Simulation summary

When TaAl3 (I4/mmm) (D022 structure, in tension along [001], other stresses relaxed) is calculated with r²SCAN, the lowest phonon frequency at 12.5% tensile strain (small-supercell wavevectors, translational modes excluded, negative if imaginary) is 1.72 THz and the lowest phonon frequency at 15% tensile strain (small-supercell wavevectors, translational modes excluded, negative if imaginary) is 0.63 THz.
When CoSi2 (Fm-3m) (fluorite-type structure, in tension along [210], other stresses relaxed) is calculated with r²SCAN, the lowest phonon frequency at 7.5% tensile strain (small-supercell wavevectors, translational modes excluded, negative if imaginary) is 2.02 THz and the lowest phonon frequency at 10% tensile strain (small-supercell wavevectors, translational modes excluded, negative if imaginary) is 1.03 THz.
We ran PBEsol on cubic Fe (Im3̄m, cubic) (shear plane (112), shear direction [1̄1̄1], remaining stresses zero) and found that its lowest phonon frequency on a small supercell's q-grid at shear strain γ = 17.5% (zone-center acoustic modes omitted, negative for an unstable mode) is 4.19 THz.
We ran r²SCAN on hexagonal TaN (P6̄m2, hexagonal) (WC-type, (101̄0)[0001] shear, other stress components relaxed) and found that its lowest phonon frequency on a small supercell's q-grid at shear strain γ = 14% (zone-center acoustic modes omitted, negative for an unstable mode) is 3.17 THz.